DFT results

| Formula | Symmetry | Theory | Incompressibility [GPa] |
|---|---|---|---|
| Sc6Ag5Sn | Immm | DFT-PBEsol | 90 |